Computed values

bond-breaking step MoCl4* → MoCl3* + Cl* on hydrogen-precovered molybdenum (110), 5.3 H nm⁻², 1.12 nm² of surface per periodic cell
functional: harmonic transition-state theory on optB88-vdW//rev-vdW-DF2
remark: the same calculation in rev-vdW-DF2 missed its lab check on clean surfaces' barriers; it may split as it lands; the barrier may be too low, as DFT didn't follow the whole path; may be too fast, as any rise to the separated fragments isn't counted
log10 of the rate constant of the forward reaction in s⁻¹ at 200 °C: 9.3
log10 of the rate constant of the forward reaction in s⁻¹ at 300 °C: 9.8
log10 of the rate constant of the forward reaction in s⁻¹ at 400 °C: 10.2

wurtzite AlN with Lu on 33.3% of the cation sites, (0001) film at +2% biaxial strain, one quasi-random Al32Lu16N48 cell
functional: r2SCAN
remark: not checked against measurements
v_L along c at constant D: 6.50 km/s

aqueous Si-Cl scission on post-halogen-etch Si (Si(SiH3)3-Cl cluster) with F⁻ as the attacking species, associative pathway, 6 additional explicit waters, etchant concentration 1 mol/L
functional: PBE0-D3(BJ)/SMD//B3LYP-D4
remark: this method missed its lab check
free energy of the pre-reaction complex with respect to the isolated reactants at 25 °C: 17.5 kJ mol⁻¹
relative Gibbs energy of the intermediate adduct (25 °C, separated reactants taken as zero): -15.4 kJ mol⁻¹
relative free energy of the product complex (PC) at 25 °C, with the sum of the isolated reactants set to zero: -27.9 kJ mol⁻¹

polar Pca2₁ Hf0.5Zr0.5O2 containing Er on 6.25% of cation sites together with compensating O-site vacancies on 1.56% of O sites, one Hf15Zr15Er2O63 quasi-random supercell as a single-domain (001) film, equibiaxial strain of -2%, Voigt axes set with 1 on the long axis and 3 on the polarization vector counted from the fluorite structure
functional: r2SCAN
remark: not checked against measurements
piezoelectric constant e33: -0.66 C/m²
piezoelectric constant e31: -0.68 C/m²
piezoelectric constant e32: -1.59 C/m²
piezoelectric constant e15: -0.01 C/m²
piezoelectric constant e24: 0.79 C/m²